Calculated properties

Within r2SCAN+rVV10//rev-vdW-DF2, the migration of the cyclic ligand from Ru(cyclo[CCHCHCHCH])* onto the Al/Ru-terminated RuAl(110) surface, leaving a bare Ru adatom (remark: the same calculation in rev-vdW-DF2 missed its lab check; an adsorbate's ring lies on the surface, and has nearly left its metal; no saddle, and the path may rise further; the slab's lower magnetic state isn't used) is found to have a ΔE_max of the proposed path vs. adsorbed reactant of 1.67 eV.
Within rev-vdW-DF2, the reaction Al(N(CH3)2)2(acac)* → Al(N(CH3)2)2* + acac* on Al/Cu-terminated η2-CuAl(001) (axes b < c < a) (acac: acetylacetonate) (remark: this method missed its lab check; no saddle, and the path may rise further) is found to have a ΔE_max of the proposed path vs. adsorbed reactant of 1.34 eV and a highest energy on the proposed pathway, relative to the vapor-phase reactant of -1.83 eV.
Within RPBE//rev-vdW-DF2, the reaction Mo((CH3)3CN)2(N(CH3)2)2* → Mo((CH3)3CN)2(N(CH3)2)* + N(CH3)2* on Si-terminated Mo5Si3(110) (remark: the barrier may be far too high, as the top wasn't joined to the reactant; no saddle, as the path falls straight to the products; the reactant is unbound in this method, so this means little) is found to have a ΔE_max of the proposed path vs. adsorbed reactant of 0.77 eV.
Within RPBE//rev-vdW-DF2, the reaction Ir(C2H4)2(Cp)* → Ir(cyclo[CCHCHCHCH])(C2H4)2* + H* on Ir(211) precovered with 7.7 CO per nm² (in-plane cell area 1.82 nm²) (remark: the barrier may be far too high, as the top wasn't joined to the reactant; no saddle, as the path falls straight to the products; the reactant is unbound in this method, so this means little) is found to have a ΔE_max of the proposed path vs. adsorbed reactant of 1.73 eV.
SiH₃CH₃* → SiH₂CH₃* + H* on tetragonal MoSi₂(112), Si-terminated, 6.5 CH₃ nm⁻² precoverage (in-plane cell area 1.24 nm²) was studied in r2SCAN+rVV10//rev-vdW-DF2 (remark: the same calculation in rev-vdW-DF2 missed its lab check on clean surfaces' barriers; the surface itself rearranges; the layer rearranges into a lower form than its reference; the layer has a lower arrangement that the search missed; the barrier may be far too high, as the path may not begin at the reactant's lowest pose; counts from the reactant's rearranged layer; the top may be too high, as its layer is in a higher form than the reactant's; may include a further rebuilding of the surface; the barrier may be far too high, as the top wasn't joined to the reactant; no saddle, as the path falls straight to the products), where its ΔE_max of the proposed path vs. adsorbed reactant equals 0.70 eV.
the reaction HCl* → Cl* + H* on Si-terminated NbSi2(10-12) precovered with 13.7 O per nm² (1.53 nm² cell) was studied in r2SCAN+rVV10//rev-vdW-DF2 (remark: the same calculation in rev-vdW-DF2 missed its lab check on clean surfaces' barriers; the surface itself rearranges; the layer rearranges into a lower form than its reference; an adsorbed state may be short-lived; only a state on top of the layer, and a chemisorbed one may have been missed; the layer has a lower arrangement that the search missed; counts from the reactant's rearranged layer; the top may be too high, as its layer is in a higher form than the reactant's; may include a further rebuilding of the surface; a lower path, on which other bonds change too, may exist; no saddle, as the path falls straight to the products), where its ΔE_max of the proposed path vs. adsorbed reactant equals 0.17 eV.
the reaction MoH2Cp2* → MoHCp2* + H* on Mo(321) precovered with 10.8 NH per nm² (in-plane cell area 1.67 nm²) was studied in RPBE//rev-vdW-DF2 (remark: a pose with a barely broken bond is lower; an adsorbed state may be short-lived; no saddle, as the path falls straight to the products; the reactant is unbound in this method, so this means little), where its ΔE_max of the proposed path vs. adsorbed reactant equals 2.49 eV.
the reaction Al(EtCp)Cl* → AlCl* + (EtCp)* on Al-terminated NiAl(100) was studied in RPBE//rev-vdW-DF2 (remark: an adsorbate's ring lies on the surface, and has nearly left its metal; the barrier may be far too high, as the path may not begin at the reactant's lowest pose; no saddle, as the path falls straight to the products), where its ΔE_max of the proposed path vs. adsorbed reactant equals 0.06 eV.
the reaction SiH2I2* → SiHI2* + H* on Si-terminated CoSi2(111) precovered with 5.4 Co per nm² (1.12 nm² cell) was studied in rev-vdW-DF2 (remark: this method missed its lab check on clean surfaces' barriers; an adsorbed state may be short-lived; it may split as it lands; no saddle was found on the path), where its ΔE_max of the proposed path vs. adsorbed reactant equals 0.02 eV.
Within r2SCAN+rVV10//rev-vdW-DF2, the reaction SiBrI2* → SiBrI* + I* on Si-terminated ZrSi2(021) (axes c < a < b) (remark: the same calculation in rev-vdW-DF2 missed its lab check; no saddle, as the path falls straight to the products) is found to have a ΔE_max of the proposed path vs. adsorbed reactant of 0.00 eV.
the reaction SiHCl₃* → SiCl₃* + H* on Si-terminated NiSi₂(111) precovered with 5.2 CH₂CHCH₂ per nm² (in-plane cell area 1.15 nm²) was studied in rev-vdW-DF2 (remark: this method missed its lab check on clean surfaces' barriers; the surface itself rearranges; the layer has a lower arrangement that the search missed; the search may have missed a lower arrangement of the layer; no saddle was found on the path), where its ΔE_max of the proposed path vs. adsorbed reactant equals 0.94 eV.